Calculated properties

## gaseous Hnacnac, name: N,N'-dimethyl-2,4-pentanediimine (enamine)
G0W0@ωB97X-D3(BJ)//ωB97X-D3(BJ) results
remark: not checked against measurements
binding energy of occupied level 18 (counted from the highest, with levels of like energy grouped): 21.2 eV
binding energy of occupied level 19 (counted from the highest, with levels of like energy grouped): 22.0 eV
binding energy of occupied level 20 (counted from the highest, with levels of like energy grouped): 22.8 eV
binding energy of occupied level 21 (counted from the highest, with levels of like energy grouped): 23.5 eV
binding energy of occupied level 22 (counted from the highest, with levels of like energy grouped): 24.4 eV
binding energy of occupied level 23 (counted from the highest, with levels of like energy grouped): 27.5 eV

## gaseous Si(NMe2)3(OiPr), name: tris(dimethylamino)(isopropoxy)silane
G0W0@ωB97X-D3(BJ)//ωB97X-D3(BJ) results
remark: not checked against measurements
binding energy of occupied level 18 (counted from the highest, with levels of like energy grouped): 20.1 eV
binding energy of occupied level 19 (counted from the highest, with levels of like energy grouped): 21.0 eV
binding energy of occupied level 20 (counted from the highest, with levels of like energy grouped): 22.6 eV
binding energy of occupied level 21 (counted from the highest, with levels of like energy grouped): 22.8 eV
binding energy of occupied level 22 (counted from the highest, with levels of like energy grouped): 24.5 eV
binding energy of occupied level 23 (counted from the highest, with levels of like energy grouped): 27.4 eV